Simulation summary

transition-state theory on rev-vdW-DF2 on r2SCAN+rVV10 geometries gives a free-standing h-BN monolayer with one N vacancy and one S atom on its surface (the relaxed defect's two sides differ, and one is called the upper) (remark: not checked against measurements; only between two bound sites, not for getting free; leaving the opening costs more; rough, by a factor of ten or more; no tunnelling) a log10 of the rate of crossing the barrier through the sheet in s⁻¹ (from where it lands from above, 25 °C) of -21.1 and a log10 of the rate of crossing the barrier through the sheet in s⁻¹ (from where it lands from above, 400 °C) of -2.3.